Simulation summary

compound  system  functional  remark  quadrupole coupling C_Q of ⁶⁷Zn [MHz]
amorphous Ga-Zn oxide (Ga:Zn = 1:2)  Zn atom (bonded to 4 O; 3.72 Å from the defect) at interstitial H (charge -1; as H on metal; nearest metals Zn at 1.7 Å, Zn at 1.7 Å, Zn at 2.6 Å, Ga at 2.7 Å and Zn at 2.7 Å)  HSE06 on r2SCAN geometries  such values missed their lab check; a learned potential made the glass; usually not the lowest form at this charge  18.6